First-principles data

## product complex of the gas-phase protolysis Rh(acac)(cod) + N2H4 → Rh(NH2NH)(cod) + Hacac, singlet; Hacac: acetylacetone (enol), acac: acetylacetonate, cod: 1,5-cyclooctadiene
ωB97X-D3(BJ) results
Rh-O internuclear distance for the bond broken in going from reactants to products: 3.45 angstrom
Rh-O MBO (bond broken on reaction): 0.03
H-N internuclear distance for the bond broken in going from reactants to products: 1.66 angstrom
H-N MBO (bond broken on reaction): 0.11
r(Rh–N) for the bond made in the reaction: 2.01 angstrom
bond order (Mayer) of the Rh–N bond formed on going from reactants to products: 1.11

## reactant complex of the gas-phase protolysis Rh(C2H4)2(acac) + HCOOH → Rh(C2H4)2(HCOO) + Hacac, singlet; Hacac: acetylacetone (enol), acac: acetylacetonate
ωB97X-D3(BJ) results
Rh-O internuclear distance for the bond broken in going from reactants to products: 2.05 angstrom
Rh-O MBO (bond broken on reaction): 0.60
H-O internuclear distance for the bond broken in going from reactants to products: 1.00 angstrom
H-O MBO (bond broken on reaction): 0.90
r(Rh–O) for the bond made in the reaction: 4.12 angstrom
bond order (Mayer) of the Rh–O bond formed on going from reactants to products: 0.00

## transition state of the gas-phase ligand exchange Rh(acac)(cod) + Al(CH3)3 → Rh(CH3)(cod) + Al(acac)(CH3)2, singlet path, step 2 of 2; acac: acetylacetonate, cod: 1,5-cyclooctadiene
ωB97X-D3(BJ) results
Rh-O internuclear distance for the bond broken in going from reactants to products: 2.09 angstrom
Rh-O MBO (bond broken on reaction): 0.23
Al-C internuclear distance for the bond broken in going from reactants to products: 2.39 angstrom
Al-C MBO (bond broken on reaction): 0.30
r(Rh–C) for the bond made in the reaction: 2.10 angstrom
bond order (Mayer) of the Rh–C bond formed on going from reactants to products: 0.82

## the gas-phase silylation Rh(C2H4)2(acac) + Si2H6 → Rh(C2H4)2(SiH3) + SiH3OC(CH3)(CHC(CH3)(O)), acac: acetylacetonate
ωB97X-D3(BJ) results
Rh–O bond distance (reacting bond, first reactant): 2.05 angstrom
Mayer bond order (MBO) of the reactive Rh–O bond in the first reactant: 0.72
Rh partial charge in the first reactant (Hirshfeld scheme): 0.36 e
second-reactant Si-Si bond length for the bond that reacts: 2.33 angstrom
MBO of the reacting Si–Si bond in reactant 2: 0.95
Hirshfeld charge of the reacting Si atom in the second reactant: 0.2 e

## gaseous Rh(O2CH)2⁻, singlet, anion of: bis(formato)rhodium
ωB97X-D3(BJ) results
distance from central Rh to ligand O: 2.179 angstrom
O-Rh-O bond angle (min.): 61 degrees
maximum O–Rh–O valence angle: 180 degrees

## gaseous Rh(acac)2⁻, singlet, anion of: bis(acetylacetonato)rhodium
ωB97X-D3(BJ) results
distance from central Rh to ligand O: 2.034 angstrom
O-Rh-O bond angle (min.): 87 degrees
maximum O–Rh–O valence angle: 180 degrees

## gaseous Rh(thd)(C2H4)2, thd: 2,2,6,6-tetramethyl-3,5-heptanedionato
PBE0-D3(BJ) results
Rh-O bond length (central atom to ligand): 2.028 angstrom
Rh-C bond length (central atom to ligand): 2.101 angstrom
partial charge on the central Rh from IAO population analysis: 0.70 e
Q_Bader of the central Rh: 0.72 e

## gaseous Rh(OMe)3, name: trimethoxorhodium
ωB97X-D3(BJ) results
distance from central Rh to ligand O: 1.831 angstrom
∠O–Rh–O: 118 degrees

## gaseous Rh(OH)3, name: trihydroxorhodium
ωB97X-D3(BJ) results
distance from central Rh to ligand O: 1.823 angstrom
∠O–Rh–O: 120 degrees

## gaseous Rh(hfac)(chd), chd: 1,3-cyclohexadiene, hfac: hexafluoroacetylacetonato
PBE0-D3(BJ) results
Rh-O bond length (central atom to ligand): 2.050 angstrom
closest Rh-C separation between the central atom and its ligands: 2.067 angstrom
maximum centre–ligand Rh–C bond distance: 2.114 angstrom
partial charge on the central Rh from IAO population analysis: 0.63 e
Q_Bader of the central Rh: 0.68 e